Calculated properties

cuspidine-type Y4Si2O7N2 by r2SCAN → theoretical bandgap energy 4.1 eV
Y3As5O12 [R3, No. 146] by DD-r2SCANH with spin-orbit coupling → theoretical bandgap energy 5.9 eV
LuCl2 [P6_3/mmc, No. 194] by HSE06 → theoretical bandgap energy 1.4 eV
PtSi15O32 [C2, No. 5] by r2SCAN0 → theoretical bandgap energy 6.3 eV
caesium zirconate (Cs2ZrO3) [Cmme, No. 67] by r2SCAN+rVV10 → theoretical bandgap energy 3.5 eV
BaThSc2IrGeN [P4/nmm] by r2SCAN → theoretical bandgap energy 0.0 eV
Mg9Al2P8 [Cc, No. 9] by r2SCAN → theoretical bandgap energy 1.7 eV
LiCa2Mg2AlN4 [P-1, No. 2] by DD-r2SCANH → theoretical bandgap energy 4.6 eV
Ba4Sb2O [I4mm, No. 107] by HSE06 → theoretical bandgap energy 1.2 eV
NbIr3PdAl [C2/m, No. 12] by r2SCAN → theoretical bandgap energy 0.0 eV
Si3PH [P3m1, No. 156] by HSE06 → theoretical bandgap energy 1.5 eV
Th9O10Te8 [I4/mmm, No. 139] by HSE06 → theoretical bandgap energy 0.9 eV
(NH4)4KMgZn6In2F21 [P1] by HSE06 → theoretical bandgap energy 4.6 eV
AcHO [P4/nmm, No. 129] by r2SCAN → theoretical bandgap energy 3.1 eV
InAl3P4 [P-43m, No. 215] by r2SCAN → theoretical bandgap energy 2.0 eV
SnSi2N4 [Fd-3m, No. 227] by HSE06 → theoretical bandgap energy 4.0 eV
Ru2Se3S [P2_1, No. 4] by HSE06 → theoretical bandgap energy 1.3 eV
BaFe6Co6Sn6 [P-3, No. 147] by r2SCAN → theoretical bandgap energy 0.0 eV
Cs2TlAgCl6 [Fm-3m, No. 225] by HSE06 → theoretical bandgap energy 0.7 eV; vs observed: band gap 1.96 eV (double perovskite, direct, parity-forbidden transition)
CaYFe2O6 [P2_1/m, No. 11] by r2SCAN+U → theoretical bandgap energy 0.0 eV
TeSO5 [P-1, No. 2] by HSE06 → theoretical bandgap energy 4.9 eV
GdAg4Cu4In3Ga4Se16 [P-4] by HSE06 → theoretical bandgap energy 1.2 eV
SrCaYAgHg2O6 [P2_1/m, No. 11] by HSE06 → theoretical bandgap energy 2.9 eV
CuGaPb2 [I4/mcm, No. 140] by r2SCAN → theoretical bandgap energy 0.0 eV
TaNb2N3 [P-6, No. 174] by r2SCAN → theoretical bandgap energy 0.0 eV
CoAu7As16 [P1] by r2SCAN → theoretical bandgap energy 0.0 eV
Zn2SiS4 [C2, No. 5] by HSE06 → theoretical bandgap energy 3.4 eV
BaMg2Sb2 [P-3m1, No. 164] by HSE06 → theoretical bandgap energy 1.4 eV
calcio-olivine (C2S) by PBE0 → theoretical bandgap energy 6.7 eV
Cs2MgH4 [I4/mmm] by HSE06 → theoretical bandgap energy 4.1 eV
Fe2SnSe5 [P21/c] by HSE06 → theoretical bandgap energy 1.4 eV
beta-sodium gallate by HSE06 → theoretical bandgap energy 4.7 eV